Po$_2$S$_3$O (Pn$\bar{3}$m, No. 224) | DFT (PBEsol) | ΔE$_f$ 0.06 eV per atom
Cu$_4$O$_3$ (I4$_1$/amd, No. 141), Cd$_{Cu}$ (4-fold site), 1 in 16 | HSE06 hybrid DFT | total spin moment m$_s$ of the cell 6.996 Bohr magnetons | maximum local spin moment 0.698 Bohr magnetons
Ba5Sb4 (P21/c) | r2SCAN meta-GGA | lattice parameter along the a axis 10.06 Å | b-axis length 9.161 Å | unit cell dimension c 9.116 Å
In$_3$Ga$_3$P$_2$Sb$_4$ (Cm, No. 8), Si$_{In}$ (site 3 of 3), 1 in 9 | BEEF-vdW (remark: doubtful: it includes the strain energy of another functional's geometry) | ΔE$_{sub}$ 0.28 eV
Ti$_4$RuPd (P4/mmm, No. 123) | MACE-MPA-0 (machine-learned potential) | Voigt–Reuss–Hill shear modulus 64.54 GPa | VRH Young's modulus 171.6 GPa | elastic stiffness constant C$_{11}$ 275.5 GPa | elastic stiffness constant C$_{12}$ 105.8 GPa | elastic stiffness constant C$_{13}$ 129.2 GPa | elastic stiffness constant C$_{33}$ 232.7 GPa
Ni$_2$Zr$_2$Ge$_3$ (P2$_1$/m, No. 11) | DFT (PBEsol) | D(E) averaged from about 0.4 eV below to about 0.4 eV above E$_F$ 0.487 states/eV per atom
Pd$_5$Se (C2/m, No. 12), (100) surface, 7.7 Å film | MACE-MPA-0 (machine-learned potential) | surface energy σ 0.73 J/m2
ZrTaW$_4$ (P6$_3$mc, No. 186) | HISS | D(E) averaged from about 0.4 eV below to about 0.4 eV above E$_F$ 0.365 states/eV per atom | ΔE$_{mix}$ vs. P63/mmc TaW$_2$ and P63/mmc ZrW$_2$ -17.92 meV/atom
Ni4B4ClF19 (C2) | rVV10 (remark: not the ground state) | maximum local spin moment 1.745 Bohr magnetons
ZrCoSi (P4/nmm, No. 129) | MACE-MPA-0 (machine-learned potential) | ΔE$_f$ -0.88 eV per atom
Ru$_2$NiCu$_5$ (P3m1, No. 156), (11$\bar{2}$0) surface, 3.9 Å film | DFT (PBEsol) | theoretical bandgap energy 0.00 eV
hexagonal IrCsS2 (11-20) (P6_3/mmc), 9.4 Å film | HSE06 hybrid DFT | theoretical bandgap energy 1.34 eV
Nb5Se4 (I4/m), Ag substituting for Nb (7-fold site), 1 in 15 | r2SCAN+SOC (remark: doubtful: it includes the strain energy of another functional's geometry) | ΔE$_{sub}$ 1.47 eV
RuRh, (10-11) film, about 9 Å thick ({20-21} on the underlying hexagonal axes), with Ni for the outermost Rh | DFT (PBEsol) | average nearest-neighbor distance 2.512 Å | geometric thickness (center to center of the outermost atoms) 8.281 Å | shortest interatomic distance between a substituted site and the remainder of the film 2.436 Å
In$_5$N$_2$P$_3$ (Cm, No. 8), (010) surface, 5.8 Å film | HISS | theoretical bandgap energy 1.85 eV
TiWRu$_3$Co$_3$ (P$\bar{4}$m2, No. 115), Co$_{Ru}$ (q = 0) (next to 6 Co, 2 Ru, 2 Ti and 2 W), 32-atom cell, from the pure elements | HSE06 hybrid DFT (remark: doubtful: it includes the strain energy of another functional's geometry) | defect formation energy 0.85 eV